Within ωB97M-V//ωB97X-D3(BJ), the gas-phase dissociation Se(tBu)Cl⁻ → Se(tBu) + Cl⁻ (remark: not checked against measurements) is found to have an energy of dissociation at 0 K of 0.60 eV. the unimolecular gas-phase decomposition of the rearranged O2CH monocation to CO2 + H⁺ (parent molecule: the neutral radical of the formato ligand) was studied in ωB97M-V//ωB97X-D3(BJ) (remark: not checked against measurements), where its energy of dissociation at 0 K equals 5.46 eV. gas-phase fragmentation of the IrH2F⁻ anion to H⁻ and neutral IrHF was studied in ωB97M-V//ωB97X-D3(BJ) (remark: not checked against measurements; a ground state's spin is unsure), where its energy of dissociation at 0 K equals 4.60 eV. Within ωB97M-V//ωB97X-D3(BJ), the gas-phase dissociation Mn(CO)3⁺ → Mn(CO)2⁺ + CO (remark: not checked against measurements; unsure, as CCSD(T) disagrees) is found to have an energy of dissociation at 0 K of 0.81 eV. the gas-phase dissociation TeI3⁺ → TeI2⁺ + I was studied in ωB97M-V//ωB97X-D3(BJ) (remark: not checked against measurements), where its energy of dissociation at 0 K equals 1.40 eV. the gas-phase dissociation GaBr3⁻ → GaBr2⁻ + Br was studied in ωB97M-V//ωB97X-D3(BJ) (remark: not checked against measurements), where its energy of dissociation at 0 K equals 2.27 eV. the gas-phase dissociation iPr-amd⁺ (rearranged) → (CH3)2CHNC(CH3)NC(CH3)2 + H⁺ (parent molecule: the neutral radical of the N,N'-diisopropylacetamidinato ligand) was studied in ωB97M-V//ωB97X-D3(BJ) (remark: not checked against measurements), where its energy of dissociation at 0 K equals 9.26 eV. Within ωB97M-V//ωB97X-D3(BJ), gas-phase fragmentation of the GeH2Cl⁻ anion to GeHCl⁻ and atomic hydrogen (remark: not checked against measurements) is found to have an energy of dissociation at 0 K of 2.93 eV. Within ωB97M-V//ωB97X-D3(BJ), the gas-phase dissociation BMe2(NHMe)⁺ → BMe(NHMe)⁺ + CH3 (remark: not checked against measurements) is found to have an energy of dissociation at 0 K of 1.23 eV. gas-phase fragmentation of the BiF2⁻ anion to F⁻ and neutral BiF was studied in ωB97M-V//ωB97X-D3(BJ) (remark: not checked against measurements; a ground state's spin is unsure), where its energy of dissociation at 0 K equals 2.23 eV. the gas-phase dissociation SnMe2F2⁻ → SnMeF2 + CH3⁻ was studied in ωB97M-V//ωB97X-D3(BJ) (remark: not checked against measurements), where its energy of dissociation at 0 K equals 3.49 eV. the gas-phase dissociation GaH(AsH3)⁺ → GaH + AsH3⁺ was studied in ωB97M-V//ωB97X-D3(BJ) (remark: not checked against measurements), where its energy of dissociation at 0 K equals 2.41 eV. Within ωB97M-V//ωB97X-D3(BJ), the gas-phase dissociation AlMe(NiPr2)⁺ → Al(NiPr2) + CH3⁺ (remark: not checked against measurements) is found to have an energy of dissociation at 0 K of 5.92 eV. the gas-phase dissociation HfF4(SMe2)⁻ (in loosely held pieces) → HfF3(SMe2)⁻ (as loosely held pieces) + F was studied in ωB97M-V//ωB97X-D3(BJ) (remark: not checked against measurements), where its energy of dissociation at 0 K equals 6.88 eV. Within ωB97M-V//ωB97X-D3(BJ), the gas-phase dissociation Ta(NtBu)(NEtMe)⁺ (rearranged) → Ta(NEtMe) + NtBu⁺ (rearranged) (remark: not checked against measurements) is found to have an energy of dissociation at 0 K of 5.94 eV. Within ωB97M-V//ωB97X-D3(BJ), the gas-phase dissociation BH(OtBu)⁻ → BH + OtBu⁻ (remark: not checked against measurements) is found to have an energy of dissociation at 0 K of 3.39 eV. the gas-phase dissociation c-C4F7⁻ → C4F6⁻ (SMILES FC1(F)[C]C(F)(F)C1(F)F) + F (parent molecule: heptafluorocyclobutyl radical) was studied in ωB97M-V//ωB97X-D3(BJ) (remark: not checked against measurements), where its energy of dissociation at 0 K equals 5.29 eV. Within ωB97M-V//ωB97X-D3(BJ), the gas-phase dissociation GaHEt2⁺ → GaEt2⁺ + H (remark: not checked against measurements) is found to have an energy of dissociation at 0 K of 0.85 eV. the gas-phase dissociation InMe(OMe)⁻ → In(OMe)⁻ + CH3 was studied in ωB97M-V//ωB97X-D3(BJ) (remark: not checked against measurements), where its energy of dissociation at 0 K equals 2.29 eV. Within ωB97M-V//ωB97X-D3(BJ), the gas-phase dissociation W(PH3)⁺ → W + PH3⁺ (remark: not checked against measurements; includes a large, rough spin-orbit shift; a ground state's spin is unsure) is found to have an energy of dissociation at 0 K of 4.58 eV. Within ωB97M-V//ωB97X-D3(BJ), the reaction AsH(OH)⁺(g) → As(OH)⁺(g) + H(g) (remark: not checked against measurements) is found to have an energy of dissociation at 0 K of 2.88 eV. Within ωB97M-V//ωB97X-D3(BJ), the gas-phase dissociation MgEtCl⁺ → MgEt⁺ + Cl (remark: not checked against measurements) is found to have an energy of dissociation at 0 K of 2.76 eV. the fragmentation of gas-phase Ni(CO)2(N2)⁺ to CO⁺ and neutral Ni(CO)(N2) was studied in ωB97M-V//ωB97X-D3(BJ) (remark: not checked against measurements; far from the other functionals; the double hybrid and the other functionals disagree), where its energy of dissociation at 0 K equals 8.17 eV. Cl⁺ elimination from MgClI⁺ in vacuum to yield MgI was studied in ωB97M-V//ωB97X-D3(BJ) (remark: not checked against measurements), where its energy of dissociation at 0 K equals 8.13 eV. gas-phase fragmentation of the BHBr2⁻ anion to BHBr⁻ and atomic bromine was studied in ωB97M-V//ωB97X-D3(BJ) (remark: not checked against measurements), where its energy of dissociation at 0 K equals 3.94 eV. the gas-phase dissociation TaEtCl4⁻ → TaCl4 + C2H5⁻ was studied in ωB97M-V//ωB97X-D3(BJ) (remark: not checked against measurements), where its energy of dissociation at 0 K equals 4.68 eV. Within ωB97M-V//ωB97X-D3(BJ), gas-phase fragmentation of the VO2⁻ anion to O⁻ and neutral VO (remark: not checked against measurements; unsure, as CCSD(T) disagrees) is found to have an energy of dissociation at 0 K of 5.82 eV. the gas-phase dissociation IrCp(py)⁺ (rearranged) → Ir(py)⁺ + Cp (py: pyridine) was studied in ωB97M-V//ωB97X-D3(BJ) (remark: not checked against measurements), where its energy of dissociation at 0 K equals 4.77 eV. Within ωB97M-V//ωB97X-D3(BJ), the gas-phase dissociation CH3CF=CH2⁺ → CH3CCH2⁺ + F (parent molecule: 2-fluoropropene) (remark: not checked against measurements) is found to have an energy of dissociation at 0 K of 3.32 eV. the gas-phase dissociation BEtCl2⁻ → BCl2⁻ + C2H5 was studied in ωB97M-V//ωB97X-D3(BJ) (remark: not checked against measurements; the ion is at best metastable), where its energy of dissociation at 0 K equals 3.00 eV. F⁺ elimination from SnF2⁺ in vacuum to yield SnF was studied in ωB97M-V//ωB97X-D3(BJ) (remark: not checked against measurements), where its energy of dissociation at 0 K equals 11.59 eV. Within ωB97M-V//ωB97X-D3(BJ), the gas-phase dissociation Si(SiMe3)F2⁺ → Si(SiMe3)F⁺ + F (remark: not checked against measurements) is found to have an energy of dissociation at 0 K of 6.14 eV.